Within r2SCAN, ZrLi₂TeO₆ in No. 146 is found to have an elastic constant (C11) of 247 GPa, an elastic constant (C12) of 49.3 GPa, an elastic constant (C13) of 92.3 GPa, an elastic constant (C33) of 257 GPa, an elastic constant (C44) of 120 GPa and an elastic constant (C14) of -28.1 GPa. AlAgTe₂ in No. 31 was studied in r2SCAN+rVV10 and r2SCAN, where its elastic constant (C44) equals 21.5 GPa, its elastic constant (C55) equals 19.7 GPa and its elastic constant (C66) equals 9.3 GPa.